* MgN₄Ta₂(1 3 0) slab in #63, top layer N, then Mg, from the bulk band edges: HSE06 E_vac − E_CBM 3.96 eV
* Ga3AlN4 in Pm, (010) surface, ending in Ga2N2 over GaAlN2, from the bulk band edges: r2SCAN E_vac − E_CBM 3.25 eV